Calculated properties

Q: What does r2SCAN give for an O atom (bonded to 1 Ga and 2 Zn; 1.89 Å from the defect) at interstitial H (charge +1; as a hydroxyl; nearest metals Zn at 2.4 Å, Zn at 2.6 Å, Zn at 3.1 Å, Ga at 3.1 Å and Zn at 3.1 Å) in amorphous GaZnO_x (Ga/Zn = 1/5) (remark: not checked against measurements; a learned potential made the glass; without the cell's charged background, about 0.2 eV higher per unit of positive charge; with the core hole its sign may differ)?
A: The initial-state O 1s binding-energy shift (relative to its element's mean in the defect-free film) is 0.18 eV and the initial-state O 1s binding-energy shift (relative to the same atom without the defect) is 0.38 eV.

Task: estimate the r2SCAN result for an O atom (bonded to 1 In and 3 Zn; to 2 In and 2 Zn without the defect; 3.70 Å from the defect) at an O vacancy holding one H (charge -1; as H on metal; the missing O was bonded to 1 In and 3 Zn; nearest metals Zn at 1.9 Å, Zn at 2.1 Å, Zn at 2.1 Å, In at 2.2 Å and Zn at 3.1 Å) in amorphous InZnO_x (In/Zn = 1/3) (remark: not checked against measurements; a learned potential made the glass; it may ionize in a larger cell; metals trap two of the electrons, and in HSE06 such forms are almost never as stable as charge +1; without the cell's charged background, about 0.2 eV higher per unit of positive charge; with the core hole its sign may differ).
Answer: initial-state O 1s binding-energy shift (relative to its element's mean in the defect-free film) -0.13 eV and initial-state O 1s binding-energy shift (relative to the same atom without the defect) -0.20 eV

Task: estimate the r2SCAN result for an O atom (bonded to 2 In and 1 Ga; 2.86 Å from the defect) at interstitial H (charge -1; as H on metal; nearest metals Ga at 1.6 Å, In at 2.1 Å, Ga at 3.0 Å, Ga at 3.1 Å and Ga at 3.4 Å) in amorphous In-Ga oxide (In:Ga = 2:1) (remark: not checked against measurements; a learned potential made the glass; usually not the lowest form at this charge; without the cell's charged background, about 0.2 eV higher per unit of positive charge; with the core hole its sign may differ).
Answer: initial-state O 1s binding-energy shift (relative to its element's mean in the defect-free film) -0.53 eV and initial-state O 1s binding-energy shift (relative to the same atom without the defect) 0.03 eV

Task: estimate the r2SCAN result for an O atom (bonded to 1 Ga and 2 Zn; 3.29 Å from the defect) at interstitial H (charge -1; as a hydroxyl; nearest metals Zn at 2.2 Å, Ga at 2.5 Å, Zn at 2.5 Å, Zn at 2.7 Å and Ga at 3.0 Å) in amorphous GaZnO_x (Ga/Zn = 1/1) (remark: not checked against measurements; a learned potential made the glass; metals trap two of the electrons; without the cell's charged background, about 0.2 eV higher per unit of positive charge; with the core hole its sign may differ).
Answer: initial-state O 1s binding-energy shift (relative to its element's mean in the defect-free film) -0.08 eV and initial-state O 1s binding-energy shift (relative to the same atom without the defect) -0.01 eV

Task: estimate the r2SCAN result for an O atom (neighbours Ga at 1.81 Å (which has 4 O), Ga at 1.86 Å (4 O), Zn at 1.99 Å (4 O)) in amorphous Ga-Zn oxide (Ga:Zn = 2:1) (defect-free, quenched sample 6) (remark: not checked against measurements; a learned potential made the glass).
Answer: initial-state O 1s binding-energy shift (relative to its element's mean in the defect-free film) 0.11 eV

Task: estimate the r2SCAN result for an O atom (bonded to 1 In and 2 Ga; 3.02 Å from the defect) at an O vacancy (charge 0; the missing O was bonded to 1 In and 2 Ga; nearest metals In at 1.7 Å, Ga at 1.8 Å, Ga at 2.6 Å, Ga at 3.1 Å and In at 3.8 Å) in non-crystalline In–Ga–Zn oxide with [In]:[Ga]:[Zn] = 3:2:1 (remark: not checked against measurements; a learned potential made the glass; with the core hole its sign may differ).
Answer: initial-state O 1s binding-energy shift (relative to its element's mean in the defect-free film) -0.08 eV and initial-state O 1s binding-energy shift (relative to the same atom without the defect) -0.06 eV

Q: What does r2SCAN give for an O atom (bonded to 2 In, 1 Ga and 1 Zn; 3.17 Å from the defect) at an O vacancy (charge 0; the missing O was bonded to 4 In; nearest metals In at 1.8 Å, In at 1.9 Å, In at 2.3 Å, In at 2.8 Å and Zn at 3.8 Å) in non-crystalline In–Ga–Zn oxide with [In]:[Ga]:[Zn] = 3:1:1 (remark: not checked against measurements; a learned potential made the glass; the structure isn't a minimum in HSE06; includes a lasting rearrangement of the glass; with the core hole its sign may differ)?
A: The initial-state O 1s binding-energy shift (relative to its element's mean in the defect-free film) is 0.20 eV and the initial-state O 1s binding-energy shift (relative to the same atom without the defect) is -0.13 eV.

Q: What does r2SCAN give for an O atom (bonded to 4 Zn; 2.89 Å from the defect) at an O vacancy with one H 3.6 Å away (charge -1; as H on metal; the missing O was bonded to 4 Zn; the metals nearest to the vacant site are Zn at 1.6 Å, In at 1.6 Å, Zn at 1.9 Å, Zn at 3.3 Å and Zn at 3.5 Å) in non-crystalline In–Ga–Zn oxide with [In]:[Ga]:[Zn] = 1:3:6 (remark: not checked against measurements; a learned potential made the glass; metals trap two of the electrons, and in HSE06 such forms are almost never as stable as charge +1; without the cell's charged background, about 0.2 eV higher per unit of positive charge; with the core hole its sign may differ)?
A: The initial-state O 1s binding-energy shift (relative to its element's mean in the defect-free film) is 0.31 eV and the initial-state O 1s binding-energy shift (relative to the same atom without the defect) is 0.22 eV.

Task: estimate the r2SCAN result for an O atom (bonded to 3 In; 3.56 Å from the defect) at interstitial H (charge -1; as H on metal; nearest metals In at 1.8 Å, In at 2.0 Å, Ga at 2.9 Å, In at 3.1 Å and In at 3.3 Å) in amorphous In-Ga oxide (In:Ga = 3:1) (remark: not checked against measurements; a learned potential made the glass; usually not the lowest form at this charge; without the cell's charged background, about 0.2 eV higher per unit of positive charge; with the core hole its sign may differ).
Answer: initial-state O 1s binding-energy shift (relative to its element's mean in the defect-free film) -0.26 eV and initial-state O 1s binding-energy shift (relative to the same atom without the defect) -0.02 eV

Q: What does r2SCAN give for an O atom (bonded to 1 In and 2 Ga; 3.01 Å from the defect) at an O vacancy (charge 0; the missing O was bonded to 1 In and 2 Ga; nearest metals In at 1.7 Å, Ga at 1.8 Å, Ga at 2.8 Å, Ga at 3.1 Å and In at 3.3 Å) in amorphous In-Ga oxide (In:Ga = 1:2) (remark: not checked against measurements; a learned potential made the glass; includes a lasting rearrangement of the glass; with the core hole its sign may differ)?
A: The initial-state O 1s binding-energy shift (relative to its element's mean in the defect-free film) is 0.06 eV and the initial-state O 1s binding-energy shift (relative to the same atom without the defect) is -0.17 eV.

Task: estimate the r2SCAN result for an O atom (bonded to 1 In and 2 Ga; 2.96 Å from the defect) at interstitial H (charge +1; as a hydroxyl; nearest metals Zn at 2.4 Å, Zn at 2.6 Å, Ga at 2.6 Å, In at 2.8 Å and Ga at 2.8 Å) in amorphous In-Ga-Zn oxide (In:Ga:Zn = 1:1:2) (remark: not checked against measurements; a learned potential made the glass; without the cell's charged background, about 0.2 eV higher per unit of positive charge; with the core hole its sign may differ).
Answer: initial-state O 1s binding-energy shift (relative to its element's mean in the defect-free film) 0.56 eV and initial-state O 1s binding-energy shift (relative to the same atom without the defect) 0.10 eV

Task: estimate the r2SCAN result for an O atom (bonded to 2 Ga and 1 Zn; 3.88 Å from the defect) at an O vacancy (charge +2; the missing O was bonded to 2 In and 1 Zn; nearest metals In at 1.7 Å, In at 2.4 Å, Zn at 2.8 Å, Ga at 3.1 Å and Zn at 3.5 Å) in non-crystalline In–Ga–Zn oxide with [In]:[Ga]:[Zn] = 2:1:2 (remark: not checked against measurements; a learned potential made the glass; without the cell's charged background, about 0.2 eV higher per unit of positive charge; with the core hole its sign may differ).
Answer: initial-state O 1s binding-energy shift (relative to its element's mean in the defect-free film) 0.40 eV and initial-state O 1s binding-energy shift (relative to the same atom without the defect) 0.23 eV

Q: What does r2SCAN give for an O atom (bonded to 1 In, 2 Ga and 1 Zn; 3.61 Å from the defect) at two interstitial H from a split H2 (charge 0; as one H on metal and a hydroxyl; the metals nearest to either H are Zn at 1.6 Å, Ga at 2.4 Å, Zn at 2.5 Å, Ga at 2.6 Å and Zn at 2.7 Å) in a-InGaZnO4 at a low density of 5.53 g/cm³ (remark: not checked against measurements; a learned potential made the glass; with the core hole its sign may differ)?
A: The initial-state O 1s binding-energy shift (relative to its element's mean in the defect-free film) is 0.11 eV and the initial-state O 1s binding-energy shift (relative to the same atom without the defect) is -0.07 eV.

Q: What does r2SCAN give for an O atom (bonded to 1 In and 2 Ga; 3.83 Å from the defect) (the higher in shift of 2 such) at interstitial H (charge +1; as a hydroxyl; nearest metals Ga at 2.5 Å, In at 2.6 Å, In at 2.6 Å, In at 2.8 Å and Zn at 3.2 Å) in amorphous In-Ga-Zn oxide (In:Ga:Zn = 2:3:1) (remark: not checked against measurements; a learned potential made the glass; includes a lasting rearrangement of the glass; without the cell's charged background, about 0.2 eV higher per unit of positive charge; with the core hole its sign may differ)?
A: The initial-state O 1s binding-energy shift (relative to its element's mean in the defect-free film) is 0.70 eV and the initial-state O 1s binding-energy shift (relative to the same atom without the defect) is 0.20 eV.

Q: What does r2SCAN give for an O atom (bonded to 1 In and 3 Zn; 3.67 Å from the defect) at interstitial H (charge -1; as H on metal; nearest metals In at 1.9 Å, In at 2.0 Å, In at 2.9 Å, Zn at 3.1 Å and Zn at 3.4 Å) in amorphous In-Zn oxide (In:Zn = 5:1) (remark: not checked against measurements; a learned potential made the glass; usually not the lowest form at this charge; without the cell's charged background, about 0.2 eV higher per unit of positive charge; with the core hole its sign may differ)?
A: The initial-state O 1s binding-energy shift (relative to its element's mean in the defect-free film) is 0.05 eV and the initial-state O 1s binding-energy shift (relative to the same atom without the defect) is -0.04 eV.

Task: estimate the r2SCAN result for an O atom (bonded to 3 In and 1 Zn; 3.04 Å from the defect) at an O vacancy holding one H (charge +1; as H on metal; the missing O was bonded to 3 In and 1 Zn; nearest metals In at 2.3 Å, In at 2.4 Å, In at 2.4 Å, Zn at 2.7 Å and In at 2.9 Å) in amorphous InZnO_x (In/Zn = 2/1) (remark: not checked against measurements; a learned potential made the glass; the structure isn't a minimum in HSE06; includes a lasting rearrangement of the glass; without the cell's charged background, about 0.2 eV higher per unit of positive charge; with the core hole its sign may differ).
Answer: initial-state O 1s binding-energy shift (relative to its element's mean in the defect-free film) 0.43 eV and initial-state O 1s binding-energy shift (relative to the same atom without the defect) -0.23 eV

Q: What does r2SCAN give for an O atom (bonded to 2 In, 1 Ga and 1 Zn; to 1 In, 1 Ga and 2 Zn without the defect; 1.74 Å from the defect) at an O vacancy holding one H (charge +1; as H on metal; the missing O was bonded to 2 In and 2 Zn; nearest metals In at 1.9 Å, Zn at 2.0 Å, Zn at 2.4 Å, In at 2.6 Å and Ga at 3.5 Å) in non-crystalline In–Ga–Zn oxide with [In]:[Ga]:[Zn] = 5:1:3 (remark: not checked against measurements; a learned potential made the glass; without the cell's charged background, about 0.2 eV higher per unit of positive charge; with the core hole its sign may differ)?
A: The initial-state O 1s binding-energy shift (relative to its element's mean in the defect-free film) is 0.37 eV and the initial-state O 1s binding-energy shift (relative to the same atom without the defect) is 0.18 eV.

Task: estimate the r2SCAN result for an O atom (bonded to 2 In and 2 Zn; 3.15 Å from the defect) at an O vacancy (charge 0; the missing O was bonded to 4 Zn; nearest metals Zn at 1.6 Å, Zn at 1.8 Å, Zn at 1.8 Å, Zn at 2.2 Å and Zn at 2.7 Å) in amorphous InZnO_x (In/Zn = 1/5) (remark: not checked against measurements; a learned potential made the glass; it may ionize in a larger cell; with the core hole its sign may differ).
Answer: initial-state O 1s binding-energy shift (relative to its element's mean in the defect-free film) 0.19 eV and initial-state O 1s binding-energy shift (relative to the same atom without the defect) -0.09 eV

Task: estimate the r2SCAN result for an O atom (bonded to 1 Ga and 2 Zn; 2.83 Å from the defect) at interstitial H (charge -1; as a hydroxyl; nearest metals Zn at 2.4 Å, Ga at 2.5 Å, Zn at 2.6 Å, Ga at 2.6 Å and In at 3.1 Å) in non-crystalline In–Ga–Zn oxide with [In]:[Ga]:[Zn] = 1:4:1 (remark: not checked against measurements; a learned potential made the glass; metals trap two of the electrons, and in HSE06 such forms are almost never as stable as charge +1; includes a lasting rearrangement of the glass; without the cell's charged background, about 0.2 eV higher per unit of positive charge; with the core hole its sign may differ).
Answer: initial-state O 1s binding-energy shift (relative to its element's mean in the defect-free film) -0.50 eV and initial-state O 1s binding-energy shift (relative to the same atom without the defect) -0.06 eV

Q: What does r2SCAN give for an O atom (bonded to 1 In and 3 Zn; 2.97 Å from the defect) at an O vacancy holding one H (charge +1; as H on metal; the missing O was bonded to 2 In and 2 Zn; nearest metals In at 1.8 Å, In at 2.1 Å, Zn at 2.4 Å, Zn at 2.7 Å and Zn at 2.9 Å) in non-crystalline In–Ga–Zn oxide with [In]:[Ga]:[Zn] = 5:1:6 (remark: not checked against measurements; a learned potential made the glass; includes a lasting rearrangement of the glass; without the cell's charged background, about 0.2 eV higher per unit of positive charge; with the core hole its sign may differ)?
A: The initial-state O 1s binding-energy shift (relative to its element's mean in the defect-free film) is -0.14 eV and the initial-state O 1s binding-energy shift (relative to the same atom without the defect) is 0.11 eV.

Task: estimate the r2SCAN result for an O atom (bonded to 3 In; 3.14 Å from the defect) at an O vacancy holding two H (charge +2; as one H on metal and a hydroxyl; the missing O was bonded to 2 Ga and 1 Zn; nearest metals Ga at 1.8 Å, Zn at 1.9 Å, Ga at 2.8 Å, Ga at 3.2 Å and In at 3.5 Å) in non-crystalline In–Ga–Zn oxide with [In]:[Ga]:[Zn] = 10:1:1 (remark: not checked against measurements; a learned potential made the glass; without the cell's charged background, about 0.2 eV higher per unit of positive charge; with the core hole its sign may differ).
Answer: initial-state O 1s binding-energy shift (relative to its element's mean in the defect-free film) -0.41 eV and initial-state O 1s binding-energy shift (relative to the same atom without the defect) 0.18 eV

Task: estimate the r2SCAN result for an O atom (neighbours Zn at 1.94 Å (which has 4 O), Zn at 2.06 Å (4 O), Zn at 2.07 Å (4 O), In at 2.19 Å (5 O); 1.76 Å from the defect) at an O vacancy holding one H (charge +1; as H on metal; the missing O was bonded to 2 In and 2 Zn; nearest metals Zn at 1.9 Å, In at 2.0 Å, Zn at 2.3 Å, In at 2.4 Å and Zn at 3.3 Å) in amorphous InZnO_x (In/Zn = 1/2) (remark: not checked against measurements; a learned potential made the glass; without the cell's charged background, about 0.2 eV higher per unit of positive charge; with the core hole its sign may differ).
Answer: initial-state O 1s binding-energy shift (relative to its element's mean in the defect-free film) 0.22 eV and initial-state O 1s binding-energy shift (relative to the same atom without the defect) 0.41 eV

Q: What does r2SCAN give for an O atom (bonded to 1 Ga and 2 Zn; 3.13 Å from the defect) at an O vacancy holding two H (charge 0; as two H on metals; the missing O was bonded to 1 Ga and 3 Zn; nearest metals Ga at 1.7 Å, Zn at 2.2 Å, Zn at 2.4 Å, Zn at 2.5 Å and Zn at 3.3 Å) in amorphous GaZnO_x (Ga/Zn = 1/2) (remark: not checked against measurements; a learned potential made the glass; includes a lasting rearrangement of the glass; with the core hole its sign may differ)?
A: The initial-state O 1s binding-energy shift (relative to its element's mean in the defect-free film) is 0.00 eV and the initial-state O 1s binding-energy shift (relative to the same atom without the defect) is 0.08 eV.

Q: What does r2SCAN give for an O atom (bonded to 2 In and 1 Ga; to 1 In and 1 Ga without the defect; 3.42 Å from the defect) at an O vacancy (charge 0; the missing O was bonded to 1 In and 2 Ga; nearest metals In at 1.6 Å, Ga at 1.7 Å, Ga at 2.2 Å, Zn at 3.4 Å and Zn at 3.5 Å) in non-crystalline In–Ga–Zn oxide with [In]:[Ga]:[Zn] = 2:1:1 (remark: not checked against measurements; a learned potential made the glass; with the core hole its sign may differ)?
A: The initial-state O 1s binding-energy shift (relative to its element's mean in the defect-free film) is -0.53 eV and the initial-state O 1s binding-energy shift (relative to the same atom without the defect) is 0.27 eV.

Task: estimate the r2SCAN result for an O atom (bonded to 2 Ga and 1 Zn; 2.69 Å from the defect) at an O vacancy (charge +2; the missing O was bonded to 1 In and 2 Ga; nearest metals Ga at 2.0 Å, In at 2.4 Å, Ga at 3.0 Å, Ga at 3.1 Å and Ga at 3.2 Å) in non-crystalline In–Ga–Zn oxide with [In]:[Ga]:[Zn] = 1:2:1 (remark: not checked against measurements; a learned potential made the glass; without the cell's charged background, about 0.2 eV higher per unit of positive charge; with the core hole its sign may differ).
Answer: initial-state O 1s binding-energy shift (relative to its element's mean in the defect-free film) -0.01 eV and initial-state O 1s binding-energy shift (relative to the same atom without the defect) 0.03 eV

Task: estimate the r2SCAN result for an O atom (bonded to 3 Ga; 2.84 Å from the defect) at an O vacancy with two H 4.2 and 7.2 Å away (charge +2; as one H on metal and a hydroxyl; the missing O was bonded to 3 Ga; the metals nearest to the vacant site are Ga at 1.9 Å, Ga at 2.2 Å, Ga at 2.3 Å, Ga at 3.0 Å and Ga at 3.0 Å) in amorphous In-Ga oxide (In:Ga = 1:5) (remark: not checked against measurements; a learned potential made the glass; without the cell's charged background, about 0.2 eV higher per unit of positive charge; with the core hole its sign may differ).
Answer: initial-state O 1s binding-energy shift (relative to its element's mean in the defect-free film) 0.64 eV and initial-state O 1s binding-energy shift (relative to the same atom without the defect) 0.29 eV

Q: What does r2SCAN give for an O atom (bonded to 3 In and 1 Zn; 2.86 Å from the defect) at an O vacancy (charge 0; the missing O was bonded to 1 In, 1 Ga and 1 Zn; nearest metals Ga at 1.7 Å, Zn at 1.9 Å, In at 2.4 Å, Zn at 3.0 Å and Zn at 3.5 Å) in amorphous In-Ga-Zn oxide (In:Ga:Zn = 4:2:3) (remark: not checked against measurements; a learned potential made the glass; with the core hole its sign may differ)?
A: The initial-state O 1s binding-energy shift (relative to its element's mean in the defect-free film) is 0.48 eV and the initial-state O 1s binding-energy shift (relative to the same atom without the defect) is 0.06 eV.

Task: estimate the r2SCAN result for an O atom (bonded to 2 In and 2 Zn; 2.50 Å from the defect) at interstitial H (charge -1; as H on metal; nearest metals Zn at 1.6 Å, Zn at 1.6 Å, In at 2.9 Å, In at 2.9 Å and In at 3.2 Å) in amorphous InZnO_x (In/Zn = 1/1) (remark: not checked against measurements; a learned potential made the glass; usually not the lowest form at this charge; includes a lasting rearrangement of the glass; without the cell's charged background, about 0.2 eV higher per unit of positive charge; with the core hole its sign may differ).
Answer: initial-state O 1s binding-energy shift (relative to its element's mean in the defect-free film) -0.76 eV and initial-state O 1s binding-energy shift (relative to the same atom without the defect) -0.43 eV

Task: estimate the r2SCAN result for an O atom (bonded to 3 In and 1 Ga; to 2 In and 1 Ga without the defect; 2.97 Å from the defect) at an O vacancy holding two H (charge 0; as two H on metals; the missing O was bonded to 3 In and 1 Ga; nearest metals In at 1.9 Å, In at 2.1 Å, Ga at 2.4 Å, In at 2.5 Å and In at 3.9 Å) in amorphous InGaO_x (In/Ga = 1/1) (remark: not checked against measurements; a learned potential made the glass; with the core hole its sign may differ).
Answer: initial-state O 1s binding-energy shift (relative to its element's mean in the defect-free film) 0.28 eV and initial-state O 1s binding-energy shift (relative to the same atom without the defect) 0.31 eV